With r2SCAN+rVV10, averaged at 300 K, we obtain for Ga3Al2O6(AsO4) (No. 31) an average hole effective mass of 7.47 m0.